Zn(C2H5)2* fragmentation step giving Zn(C2H5)* + C2H5* on an Mo(110) slab by harmonic transition-state theory on RPBE//rev-vdW-DF2 (remark: the saddle has no imaginary mode on a rigid slab; it probably has a faster way to split) → 200 °C forward rate constant, log10(k/s⁻¹) 13.0, 300 °C forward rate constant, log10(k/s⁻¹) 13.1, 400 °C forward rate constant, log10(k/s⁻¹) 13.1, lg(k_rev/s⁻¹) at 300 °C, site-normalised, unit coverages 5.8, log10 of the reactive sticking coefficient at 300 °C -0.3
reaction Ru(cymene)(chd)* → Ru(cymene)* + chd* on Ru(0001), chd: 1,3-cyclohexadiene, cymene: p-cymene by harmonic transition-state theory on r2SCAN+rVV10//rev-vdW-DF2 (remark: the same calculation in rev-vdW-DF2 missed its lab check on barriers; the path may rise further; only an estimate, as no saddle converged) → 200 °C forward rate constant, log10(k/s⁻¹) 0.6, 300 °C forward rate constant, log10(k/s⁻¹) 2.8, 400 °C forward rate constant, log10(k/s⁻¹) 4.3, lg(k_rev/s⁻¹) at 300 °C, site-normalised, unit coverages -20.4, log10 of the reactive sticking coefficient at 300 °C 0.0
reaction Ir(EtCp)(cod)* → Ir(cod)* + (EtCp)* on Ir(111) precovered with 5.0 O per nm², 1.61 nm² cell, cod: 1,5-cyclooctadiene by harmonic transition-state theory on rev-vdW-DF2 (remark: this method missed its lab check on clean surfaces' barriers; the saddle is mainly another motion than the bond's breaking; may be too fast, as any rise to the separated fragments isn't counted) → 200 °C forward rate constant, log10(k/s⁻¹) 1.9, 300 °C forward rate constant, log10(k/s⁻¹) 3.9, 400 °C forward rate constant, log10(k/s⁻¹) 5.3
reaction Rh(hfac)(CO)2* → Rh(CF3C(O)CC(CF3)O)(CO)2* + H* on Rh(111), hfac: hexafluoroacetylacetonate by harmonic transition-state theory on rev-vdW-DF2 (remark: this method missed its lab check on barriers) → 200 °C forward rate constant, log10(k/s⁻¹) 0.4, 300 °C forward rate constant, log10(k/s⁻¹) 2.7, 400 °C forward rate constant, log10(k/s⁻¹) 4.3, lg(k_rev/s⁻¹) at 300 °C, site-normalised, unit coverages 3.7, log10 of the reactive sticking coefficient at 300 °C 0.0